DFT results

Al$_{3}$Ru$_{2}$ (space group I4/mmm, No. 139), vanadium-on-Ru substitution by r²SCAN (remark: not checked against measurements) -> defect formation energy of dissolved V, chemical potentials fixed by bulk V and bulk Ru 1.38 eV
Ni2Al3 (space group P-3m1), Pd on Ni's site, rich limits set by the pure elements or spontaneous vacancies, ignoring other compounds by r²SCAN (remark: not checked against measurements) -> Pd impurity formation energy in the Ni-rich limit, referenced to bulk Pd -0.21 eV, Pd impurity formation energy in the Al-rich limit, referenced to bulk Pd -1.80 eV
NiSi (space group Pnma), K on Ni's site by PBEsol on r2SCAN geometries (remark: not checked against measurements) -> defect formation energy of dissolved K, chemical potentials fixed by bulk K and bulk Ni 7.34 eV
AlOs (space group Pm$\bar{3}$m, No. 221), Pt-on-Os substitution, rich limits set by the pure elements or spontaneous vacancies, ignoring other compounds by optB86b-vdW on r2SCAN geometries (remark: not checked against measurements) -> Pt impurity formation energy in the Os-rich limit, referenced to bulk Pt -1.59 eV, Pt impurity formation energy in the Al-rich limit, referenced to bulk Pt -2.32 eV